Calculated properties

r2SCAN run on Al₂GaSc₃N₆ in Cm, monoclinic finished: density = 3.768 g/cm³, mean distance to the nearest neighbour = 1.949 Å, lattice constant a = 11.92 Å, lattice constant b = 3.339 Å, lattice constant c = 7.785 Å, β of the conventional cell = 103.0 °
PBEsol run on Zn₂Cd₃CaS₆ in P3m1, trigonal finished: density = 4.100 g/cm³, mean distance to the nearest neighbour = 2.436 Å, lattice constant a = 4.023 Å, lattice constant c = 20.24 Å, mean distance from the Ca site to its 4 nearest neighbours = 2.631 Å
PBE run on WZrN₂ in P3̄m1, trigonal finished: density = 11.32 g/cm³, mean distance to the nearest neighbour = 2.224 Å, lattice constant a = 2.945 Å, lattice constant c = 5.920 Å, mean distance from the W site to its 6 nearest neighbours = 2.193 Å
PBE run on zinc-blende boron monophosphide in F4̄3m, cubic finished: density = 2.954 g/cm³, mean distance to the nearest neighbour = 1.969 Å, lattice constant a = 4.546 Å, mean distance from the P site to its 4 nearest neighbours = 1.969 Å; vs lab value: density = 2.97 g/cm³ (cubic, theoretical density), a = 4.538 Å
PBE run on La2RuCuSb4 in P-4m2 finished: density = 7.569 g/cm³, mean distance to the nearest neighbour = 2.952 Å, lattice constant a = 4.463 Å, lattice constant c = 10.24 Å, mean distance from the Ru site to its 4 nearest neighbours = 2.656 Å
PBE run on Sc₂CuNaTe₄ in P4/mmm, tetragonal finished: density = 5.513 g/cm³, mean distance to the nearest neighbour = 2.936 Å, lattice constant a = 5.935 Å, lattice constant c = 5.873 Å, mean distance from the Cu site to its 6 nearest neighbours = 2.957 Å
rVV10 run on palladium ditelluride (PdTe₂) in Pa3̄, cubic finished: density = 7.751 g/cm³, mean distance to the nearest neighbour = 2.798 Å, lattice constant a = 6.767 Å, mean distance from the Te site to its 3 nearest neighbours = 2.798 Å; vs lab value: PdTe2 (Cd(OH)2 (C6) type, P-3m1): density = 8.33 g/cm³ (single crystal, pycnometry)
r2SCAN run on ordered Ga₀.₂₅Al₀.₇₅N in Cc, monoclinic finished: density = 4.030 g/cm³, mean distance to the nearest neighbour = 1.892 Å, lattice constant a = 6.248 Å, lattice constant b = 10.82 Å, lattice constant c = 5.927 Å, β of the conventional cell = 121.8 °
PBE run on cubic TaBiBa₂O₆, +1% uniaxial strain along [001] finished: density = 7.685 g/cm³, mean distance to the nearest neighbour = 2.250 Å, shortest distance from O to its first shell of neighbours = 2.000 Å, longest distance from O to its first shell of neighbours = 2.016 Å, mean transverse strain = -0.207 %
PBE run on GeZr₂O₆ in C2, monoclinic finished: density = 2.981 g/cm³, mean distance to the nearest neighbour = 1.850 Å, lattice constant a = 9.963 Å, lattice constant b = 6.086 Å, lattice constant c = 6.454 Å, β of the conventional cell = 91.96 °
PBEsol run on Mn₂OS in P6̄m2, hexagonal, at 10 GPa (remark: doubtful) finished: density = 6.482 g/cm³
PBE run on GeTiO₃ in P4mm, tetragonal finished: density = 4.236 g/cm³, mean distance to the nearest neighbour = 1.914 Å, lattice constant a = 3.750 Å, lattice constant c = 4.698 Å, mean distance from the Ge site to its 4 nearest neighbours = 2.206 Å
r2SCAN run on TiNiGePb in Pmn2₁, orthorhombic finished: density = 8.716 g/cm³, mean distance to the nearest neighbour = 2.568 Å, lattice constant a = 4.134 Å, lattice constant b = 6.644 Å, lattice constant c = 5.359 Å, mean distance from the Pb site to its 9 nearest neighbours = 3.183 Å
rev-vdW-DF2 run on columbium carbide (NbC) in R3m, rhombohedral finished: density = 6.737 g/cm³, mean distance to the nearest neighbour = 2.084 Å, lattice constant a = 3.200 Å, lattice constant c = 17.50 Å, mean distance from the Nb site to its 3 nearest neighbours = 2.108 Å; vs lab value: NbC (cubic, Fm-3m): density = 7.82 g/cm³ (theoretical (fully dense))
r2SCAN+D3(BJ) run on Ba₂C in R3̄m, rhombohedral finished: density = 4.435 g/cm³, mean distance to the nearest neighbour = 2.819 Å, lattice constant a = 4.123 Å, lattice constant c = 21.87 Å, mean distance from the C site to its 6 nearest neighbours = 2.819 Å
PBEsol run on IrPtGeSi in Pm, monoclinic finished: density = 13.45 g/cm³, mean distance to the nearest neighbour = 2.435 Å, lattice constant a = 5.503 Å, lattice constant b = 3.595 Å, lattice constant c = 6.090 Å, β of the conventional cell = 90.17 °